DFT results

Q: What does r2SCAN+rVV10 give for the etch step (*N)SiF3 + Cl2(g) → *NCl + SiClF3(g) (Cl2 breaking the last Si-N back bond; once the site has reacted with 2 HF; the site also has a dative bond) on β-Si$_3$N$_4$(0001) slab capped with 6.0 NH$_2$/nm² and 6.0 NH/nm² (1.50 nm² slab model) (remark: the reference surface relaxed to a lower form)?
A: The ZPE correction to E$_{ads}$ (before reaction) is 0.02 eV.

Q: What does r2SCAN+rVV10 give for the etch step (*O)SiF3 + CH3F(g) → *OCH3 + SiF4(g) (CH3F breaking the last Si-O back bond; once the site has reacted with 1 HF) on F-covered SiO$_2$(0001) (α-quartz, 9.7 F/nm²) (1.44 nm² slab model)?
A: The ZPE correction to E$_{ads}$ (before reaction) is 0.03 eV.

Q: What does r2SCAN+rVV10 give for the etch step *AlBr + HBr(g) → *AlBr-Br + H (on 1 O), where Br is shared with Al (HBr splitting its H-Br bond; once the site has reacted with 1 HBr) on bare α-Al$_2$O$_3$(1-102) slab (1.22 nm² slab model)?
A: The ZPE correction to E$_{ads}$ (before reaction) is 0.05 eV and the ΔE$_{ZPE}$ for forming the product from the separated reactants is 0.17 eV.